Simulation summary

TcGe(201) [P213] by DFT (r2SCAN) → E_vac − E_F 4.58 eV
La3InTe2 [Immm], (105) surface by r²SCAN+rVV10 → E_vac − E_F 3.26 eV